Q: What does HSE06+D3(BJ) give for ZrTiHfS6 [Cm]?
A: The calculated min. direct gap is 1.110 eV and the hole effective mass mh* harmonically averaged over directions is 0.551 m₀.

Task: estimate the HSE result for Ca2Mg2AsS2Cl [Imm2].
Answer: calculated min. direct gap 2.820 eV and hole effective mass mh* harmonically averaged over directions 0.580 m₀